According to HSE06@PBE, the (11-20) surface plane of NaYAsBr (R3m) (4.1 Å thick layer) has a calculated band gap of 2.22 eV.
At the r2SCAN level, a neutral Cu vacancy defect (3-fold site) in Cu4SnP10 (R3m) (supercell size: 30 atoms, reference: pure elements) shows a formation energy of 1.54 eV.
At the PBEsol level, the (101) surface plane of CoNiSi4 (P4/mmm) (6.2 Å thick layer) shows a surface energy of 1.49 J/m2.
At the PBEsol level, the (010) surface plane of La3Pb7 (Cmmm) (13.0 Å thick layer) shows a surface energy of 0.71 J/m2.